reactant-side complex (gas-phase protolysis, SnCl4 + N2H4 → Sn(NH2NH)Cl3 + HCl), in the singlet electronic state / PW6B95-D3(BJ)//ωB97X-D3(BJ) (remark: not checked against measurements) / enthalpy at 298 K with respect to the infinitely separated reactants: -70.4 kJ mol⁻¹
intermediate of the gas-phase ligand exchange Ir(acac)(CO)2 + AlCl3 → IrCl(CO)2 + Al(acac)Cl2, singlet, with both the old and the new bonds; acac: acetylacetonate / PW6B95-D3(BJ)//ωB97X-D3(BJ) (remark: not checked against measurements) / enthalpy at 298 K with respect to the infinitely separated reactants: -135.4 kJ mol⁻¹
reactant complex of the gas-phase reaction CH3C(O)OH + Si(OCH3)(OSiH3)3 → CH3OH + Si(OSiH3)3(OC(O)(CH3)), singlet; second reactant: a molecular model of a methoxy group; surface modeled: silica / ωB97M-V//ωB97X-D3(BJ) (remark: not checked against measurements) / enthalpy at 298 K with respect to the infinitely separated reactants: -46.4 kJ mol⁻¹
an intermediate of the gas-phase ligand exchange Cu(acac)2 + AlH(CH3)2 → CuH(acac) + Al(acac)(CH3)2, doublet, with both the old and the new bonds; acac: acetylacetonate / PBE0-D3(BJ)//ωB97X-D3(BJ) (remark: not checked against measurements) / enthalpy at 298 K with respect to the infinitely separated reactants: -126.1 kJ mol⁻¹
prereaction complex for gas-phase formation of Rh(SiH2Cl)Cl2(CO) from RhCl(CO) and SiH2Cl2 by oxidative addition (OA), spin triplet / r2SCAN-D4//ωB97X-D3(BJ) (remark: not checked against measurements) / enthalpy at 298 K with respect to the infinitely separated reactants: -47.1 kJ mol⁻¹
intermediate along the IrCl(CO)3 + SiH4 → Ir(SiH3)(CO)3 + HCl silylation pathway in the gas phase, singlet, of the bonds the reaction breaks or makes it has only Ir-Cl (old) and Ir-Si (new) / PBE0-D3(BJ)//ωB97X-D3(BJ) (remark: not checked against measurements) / enthalpy at 298 K with respect to the infinitely separated reactants: -55.1 kJ mol⁻¹
reactant complex of the gas-phase oxidative addition Rh(acac)(CO) + SiH2Cl2 → RhH(SiHCl2)(acac)(CO), singlet; acac: acetylacetonate / r2SCAN-D4//ωB97X-D3(BJ) (remark: not checked against measurements) / enthalpy at 298 K with respect to the infinitely separated reactants: -85.1 kJ mol⁻¹
product complex (PC) for the abstraction MoO2F2(g) + SiH3(g) → MoO2F(g) + SiH3F(g), spin doublet / PBE0-D3(BJ)//ωB97X-D3(BJ) (remark: not checked against measurements) / enthalpy at 298 K with respect to the infinitely separated reactants: -107.8 kJ mol⁻¹